Simulation summary

Compound & Symmetry & Functional & Enthalpy of formation [eV/atom] \\
\hline
rhombohedral Br2CaCd & R-3m & DFT-r2SCAN & -1.60 \\